[r²SCAN+rVV10] clean (001)-oriented monoclinic HfO2 surface, surface Hf atom (bonded to 6 O, and to Cl of the adsorbate; 1.0 Å below the adsorbate-free surface's top heavy atom) beside reacted TaCl5 (split into Cl4Ta (on Hf and O) and Cl (on Hf)), areal coverage of 0.95 per square nanometer (remark: the surface is metastable, as it has a lower form; other products may be lower): shortest bond length Hf-O = 1.97 Å, longest bond length Hf-O = 2.35 Å, bond length Hf-Cl (to the adsorbate) = 2.80 Å